compound	symmetry	functional	electron mobility along the field by Monte Carlo at 600 K [cm²/(V s)]	mean energy of electrons at 100 kV/cm and 600 K [eV]	mean velocity of electrons over their first 50 nm at 100 kV/cm and 600 K [10⁷ cm/s]	drift velocity of electrons at 100 kV/cm and 600 K [10⁷ cm/s]
ordered Ba$_{0.8}$Sr$_{0.2}$O	I4/m, no. 87	ensemble Monte Carlo (on r2SCAN's valleys corrected by HSE06)	13	0.081	0.12	0.13